Computed values

Within PET-OMat-S (machine-learned potential), the point defect Zn_Al in Al3In3SbP2As3 in P31m, no. 157 (substitution level 1/9) is found to have a ΔE_sub of 0.6 eV.